We ran r²SCAN on a neutral Y-on-Po antisite in YPo (space group Fm-3m) (32-atom cell) and found that its mean outward relaxation of the nearest neighbours around the defect is -0.140 Å and its largest atomic shift in the host crystal is 0.140 Å. We ran r²SCAN on neutral V(Zn) in Pt3AgZn2 (space group #123) (24-atom cell) and found that its mean outward relaxation of the nearest neighbours around the defect is -0.036 Å and its largest atomic shift in the host crystal is 0.068 Å. We ran r²SCAN on neutral V(K) in KAuO2 (space group #63) (48-atom cell) and found that its mean outward relaxation of the nearest neighbours around the defect is 0.176 Å and its largest atomic shift in the host crystal is 0.275 Å. When a neutral Pt vacancy (site 3 of 4) in Zr2MnPt9 (space group P4/mmm) (24-atom cell) is calculated with r²SCAN, the mean outward relaxation of the nearest neighbours around the defect is -0.023 Å and the largest atomic shift in the host crystal is 0.040 Å. We ran r²SCAN on neutral V(O) in SrNbO3 (space group #167) (40-atom cell) and found that its mean outward relaxation of the nearest neighbours around the defect is -0.047 Å and its largest atomic shift in the host crystal is 0.217 Å. When neutral V(Se) (site 1 of 2) in Cd5ZnSe2Te4 (space group #156) (48-atom cell) is calculated with HSE, the mean outward relaxation of the nearest neighbours around the defect is -0.222 Å and the largest atomic shift in the host crystal is 0.881 Å. We ran r²SCAN on neutral V(Ga) in NaGaAs (space group #12) (36-atom cell) and found that its mean outward relaxation of the nearest neighbours around the defect is 0.167 Å and its largest atomic shift in the host crystal is 0.414 Å. When neutral V(Pt) (site 4 of 4) in NbPt9Zn2 (space group #123) (24-atom cell) is calculated with r²SCAN, the mean outward relaxation of the nearest neighbours around the defect is -0.039 Å and the largest atomic shift in the host crystal is 0.091 Å. When neutral V(Ti) (site 1 of 3) in Ti5Pt3 (space group #65) (32-atom cell) is calculated with r²SCAN, the mean outward relaxation of the nearest neighbours around the defect is -0.062 Å and the largest atomic shift in the host crystal is 0.175 Å. When neutral Co(Pt) (site 1 of 2) in Ti2CrCoPt2Al2 (space group #115) (32-atom cell) is calculated with GGA-PBEsol (remark: doubtful), the mean outward relaxation of the nearest neighbours around the defect is -0.074 Å and the largest atomic shift in the host crystal is 0.091 Å. When a neutral Pt vacancy (site 3 of 3) in RhPt5In2 (space group Pbam) (32-atom cell) is calculated with r²SCAN, the mean outward relaxation of the nearest neighbours around the defect is -0.043 Å and the largest atomic shift in the host crystal is 0.202 Å. When neutral v(V) in VIr7 (space group #225) (32-atom cell) is calculated with r²SCAN, the mean outward relaxation of the nearest neighbours around the defect is 0.021 Å and the largest atomic shift in the host crystal is 0.021 Å. We ran r²SCAN on neutral V(As) in ZrNbCAs (space group #164) (32-atom cell) and found that its mean outward relaxation of the nearest neighbours around the defect is 0.026 Å and its largest atomic shift in the host crystal is 0.070 Å. When neutral V(Rb) (site 3 of 3) in FrRb3Se2 (space group #115) (24-atom cell) is calculated with r²SCAN, the mean outward relaxation of the nearest neighbours around the defect is 0.144 Å and the largest atomic shift in the host crystal is 0.228 Å. We ran r²SCAN on neutral V(Hf) (site 3 of 3) in Hf6NbC7 (space group #166) (42-atom cell) and found that its mean outward relaxation of the nearest neighbours around the defect is 0.122 Å and its largest atomic shift in the host crystal is 0.126 Å. We ran r²SCAN on neutral V(La) in LaNiSiN (space group #129) (32-atom cell) and found that its mean outward relaxation of the nearest neighbours around the defect is 0.143 Å and its largest atomic shift in the host crystal is 0.182 Å. When neutral V(Zn) (next to 4 Al and 8 Zn) in Zn7Al (space group #12) (32-atom cell) is calculated with r²SCAN, the mean outward relaxation of the nearest neighbours around the defect is -0.044 Å and the largest atomic shift in the host crystal is 0.051 Å. We ran r²SCAN on neutral V(Sn) (next to 3 Au and 3 Cu) in AuCuIn2Sn4 (space group #156) (32-atom cell) and found that its mean outward relaxation of the nearest neighbours around the defect is 0.068 Å and its largest atomic shift in the host crystal is 0.306 Å. When neutral Hg(Cl) (site 2 of 3) in Hg2AsCl2 (space group #12) (40-atom cell) is calculated with r²SCAN, the mean outward relaxation of the nearest neighbours around the defect is 0.073 Å and the largest atomic shift in the host crystal is 0.334 Å. When a neutral Zn-on-Cd antisite (next to 4 S) in Cd3Zn3S5Se (space group P1) (24-atom cell) is calculated with r²SCAN, the mean outward relaxation of the nearest neighbours around the defect is -0.147 Å and the largest atomic shift in the host crystal is 0.171 Å. When neutral V(Au) (next to 6 Au, 4 Fr and 4 Rb) in FrRb2Au3 (space group #123) (24-atom cell) is calculated with r²SCAN, the mean outward relaxation of the nearest neighbours around the defect is 0.042 Å and the largest atomic shift in the host crystal is 0.157 Å. We ran r²SCAN+D3(BJ) on neutral Se(W) (next to 2 S and 4 Se) in W3MoS3Se5 (space group #6) (24-atom cell) and found that its mean outward relaxation of the nearest neighbours around the defect is 0.077 Å and its largest atomic shift in the host crystal is 0.153 Å. When neutral V(In) in InGaAl4Sb6 (space group #6) (48-atom cell) is calculated with r²SCAN, the mean outward relaxation of the nearest neighbours around the defect is -0.367 Å and the largest atomic shift in the host crystal is 0.476 Å. We ran r²SCAN on neutral V(N) (site 4 of 6) in Sc3GaAl2N6 (space group #6) (24-atom cell) and found that its mean outward relaxation of the nearest neighbours around the defect is 0.032 Å and its largest atomic shift in the host crystal is 0.273 Å. When neutral V(W) in Ti5WRu4 (space group #123) (40-atom cell) is calculated with r²SCAN, the mean outward relaxation of the nearest neighbours around the defect is -0.021 Å and the largest atomic shift in the host crystal is 0.043 Å. We ran r²SCAN on neutral Mo(Nb) in Nb3Mo5 (space group #229) (32-atom cell) and found that its mean outward relaxation of the nearest neighbours around the defect is -0.022 Å and its largest atomic shift in the host crystal is 0.022 Å. We ran r²SCAN+D3(BJ) on neutral Br(Cl) in InClBr2 (space group #5) (32-atom cell) and found that its mean outward relaxation of the nearest neighbours around the defect is 0.020 Å and its largest atomic shift in the host crystal is 0.058 Å. We ran r²SCAN on neutral V(Ta) in TaWMo2 (space group #123) (32-atom cell) and found that its mean outward relaxation of the nearest neighbours around the defect is -0.029 Å and its largest atomic shift in the host crystal is 0.031 Å. When neutral Ir(Zn) in ZnIrF6 (space group #148) (32-atom cell) is calculated with r²SCAN, the mean outward relaxation of the nearest neighbours around the defect is -0.007 Å and the largest atomic shift in the host crystal is 0.098 Å. We ran GGA-PBEsol on neutral V(Ge) (site 4 of 4) in SnGe4Se4Te (space group #8) (30-atom cell) and found that its mean outward relaxation of the nearest neighbours around the defect is 0.082 Å and its largest atomic shift in the host crystal is 0.160 Å. We ran HSE on a neutral Ga-on-Al antisite in MgZnGa2Al2O8 (space group Imm2) (28-atom cell) and found that its mean outward relaxation of the nearest neighbours around the defect is 0.057 Å and its largest atomic shift in the host crystal is 0.071 Å. We ran r²SCAN on neutral Ga(In) in ordered In0.25Ga0.75N (space group #25) (32-atom cell) and found that its mean outward relaxation of the nearest neighbours around the defect is -0.155 Å and its largest atomic shift in the host crystal is 0.163 Å.